formula & space group & case & theory & remark & result \\
\hline
Al2O3 & Cmc21 & (100) surface, 9.7 Å film & DFT-r2SCAN & - & valence band maximum below the vacuum level 9.0 eV \\
tetragonal Ga4 Ir3 Pt1 & P4/mmm & (110) surface, 4.1 Å film & HISS & doubtful & average DOS within approximately ±0.2 eV of the Fermi level 0.400 states/eV per atom \\
Ta$_{2}$GaC MAX phase & - & tin dopant on a tantalum site, 1 in 16 & DFT-PBEsol & - & ΔE$_{sub}$ 4.2 eV \\
hexagonal In3 Pd1 Ru2 Sc3 & P$\bar{6}$2m & - & PBEsol+DMFT & - & calculated band gap 0.0 eV \\
tetragonal Au2 Bi1 In2 Sb1 & P$\bar{4}$m2 & - & DFT-PBEsol & - & average DOS within approximately ±0.4 eV of the Fermi level 0.387 states/eV per atom \\
monoclinic Ba1 Ni1 Si2 & P2$_{1}$/m & - & HSEsol & - & volume 20 A^3/atom \\
tetragonal Ge4 Ir1 Pt1 & I4$_{1}$/amd & - & PET-OMAD-S (machine-learned potential) & - & elastic stiffness coefficient c$_{44}$ 18.28 GPa; Hill-averaged Poisson ratio 0.430; polycrystalline longitudinal sound velocity 3.785 km s⁻¹; aggregate shear-wave velocity V$_{S}$ 1.325 km s⁻¹; elastic Debye temperature θ$_{D}$ 172.9 K \\
hexagonal Al1 As1 Ca1 O1 & P6$_{3}$mc & (11$\bar{2}$0) surface, 9.7 Å film & DFT-r2SCAN & - & valence band maximum below the vacuum level 4.8 eV \\
hexagonal As1 Cl1 Se1 & P6$_{3}$mc & nanosheet, 1 layer & r2SCAN+D3(BJ) & - & ⟨d$_{NN}$⟩ 2.623 Å; thickness between the outermost atoms 3.087 Å; length of lattice vector a 3.707 Å \\
SrAg2GaS4 & I-42m & (100) surface, 16.8 Å film & r2SCAN+D3(BJ) & doubtful: it includes the strain energy of another functional's geometry & surface energy 0.6 J m⁻² \\
orthorhombic Cu1 Hf1 Si4 Zr1 & Cmcm & (001) surface, 5.5 Å film & DFT-HSE06 & - & average DOS within approximately ±0.2 eV of the Fermi level 0.413 states/eV per atom \\
Cr2ZrS4 & C2/m & - & DFT-r2SCAN & doubtful: it includes the strain energy of another functional's geometry & E$_{f}$ -1.2 eV per atom \\
BaFe2Se4 & I4/m & (100) surface, 3.8 Å film & DFT-PBEsol & - & calculated band gap 0.0 eV \\
FePt5Zn4 & P4/mmm & - & HSE12 & - & average DOS within approximately ±0.2 eV of the Fermi level 0.198 states/eV per atom; spin polarization near the Fermi level -9.70 %; largest local spin magnetic moment μ$_{spin}$ 3.528 μB \\
orthorhombic In2 Te1 & Cmcm & (010) surface, 6.5 Å film & DFT-PBEsol & - & surface energy 0.3 J m⁻² \\
monoclinic Ga3 In3 S2 Te4 & Cm & nanosheet, 2 layers & DFT (LDA) & - & calculated band gap 1.1 eV \\